| Crystal | Symmetry | System | Method | Remark | Result |
|---|---|---|---|---|---|
| (011) post-perovskite CaRhO$_3$ surface | - | terminated by 2 O, with O beneath | DFT-r2SCAN | - | half the trace of the surface stress tensor (tensile positive) 1.5 N/m |
| skutterudite CoAs$_3$ | - | sulfur on the arsenic site | r2SCAN with HSE06 band edges | further charges may be stable | ε(+/0) − E$_v$ 0.59 eV; E$_c$ − ε(+/0) 0.02 eV |
| B20 MnSi | P213 | neutral Si vacancy, Si-rich | DFT-r2SCAN | - | unrelaxed defect formation energy 2.22 eV; change in total magnetic moment 3.6 μ_B |
| (110) Na$_4$Si$_{23}$ surface | Pm$\bar{3}$n | terminated by Na (out of NaSi), with 2 Si beneath | DFT-r2SCAN | - | electron work function 3.6 eV |
| RhSbP | P21/c | As on P's site, in the growth that favours it most | r2SCAN with HSE06 band edges | - | formation energy (charge 0, Fermi level at VBM) 0.11 eV |
| Li$_2$O | Fm$\bar{3}$m | nitrogen on the oxygen site | r2SCAN with HSE06 band edges | - | photoluminescence linewidth at 300 K for recombination of a conduction-band electron with the defect in charge state 0 0.71 eV |
| CaSc$_2$O$_4$ | Fd$\bar{3}$m | calcium-on-scandium antisite defect, at the allowed chemical potentials that minimize its formation energy | r2SCAN with HSE06 band edges | further charges may be stable | energy of defect formation with the Fermi level at the gap centre 0.05 eV |
| kesterite CZGeS | I-4, No. 82 | Fe(Zn) | DD-RSH-CAM | - | ε(+/0) − E$_v$ 0.10 eV; E$_c$ − ε(+/0) 2.32 eV |